According to DFT-r2SCAN, PbSnCuSe3 (P21/m, No. 11) has a density of states N(E) averaged over approximately EF ± 0.4 eV of 0.374 states/eV per atom.
According to MACE-MPA-0 (machine-learned potential), Nb2Rh2GaBi (I-42d) has a Voigt–Reuss–Hill shear modulus of 57.72 GPa, an isotropic Young's modulus in the Voigt–Reuss–Hill (VRH) scheme of 153.6 GPa, an elastic stiffness coefficient c11 of 210.5 GPa, an elastic stiffness coefficient c12 of 120.5 GPa, an elastic stiffness coefficient c13 of 119.0 GPa and an elastic stiffness coefficient c33 of 224.7 GPa.
At the PET-OMAD-S+D3(BJ) (machine-learned potential) level, RbMg4Bi3 (P4/mmm, No. 123) shows a V/N of 29.7 Å³ per atom.
According to MACE-MPA-0 (machine-learned potential), Ni2ZrTi (C2/m) has a V/N of 15.4 Å³ per atom.